Simulation summary

We ran hybrid DFT (HSE06) on V_{N}–Be_{B} in h-BN [P6₃/mmc, hexagonal] (at the measured lattice, charge +1, spin 1/2, about Cs symmetry, nucleus: B with 3 N at 1.40 to 1.48 Å, 2.57 Å from the atom with the most spin, mean of 2 alike) (remark: this charge is never the stable one) and found that its e²qQ/h for ¹¹B is 3.62 MHz, its asymmetry parameter η is 0.43, its spin-up minus spin-down electron count in the atom's Voronoi cell is 0.003 electrons, its site-projected net spin of s character (PAW sphere) is 0.001 electrons and its PAW-sphere p spin population of the atom is 0.002 electrons.